Computed values

Formula  Case  Method  Remark  Enthalpy change from reactants to products at 298 K [kJ mol⁻¹]
gas-phase ligand exchange between GeCl(CH3)3 and Al(CH3)3 to form Ge(CH3)4 and Al(CH3)2Cl  -  PBE0-D3(BJ)//ωB97X-D3(BJ)  not checked against measurements  -64.2
the gas-phase reaction Mo(MeCp)(CO)(NO) + C6H5OH → MoH(OC6H5)(MeCp)(CO)(NO)  second reactant: a molecular model of a phenolic hydroxyl; surface modeled: an oxidised carbon mask, or a resist  PW6B95-D3(BJ)//ωB97X-D3(BJ)  not checked against measurements; the path may end in a higher isomer of the product  -102.9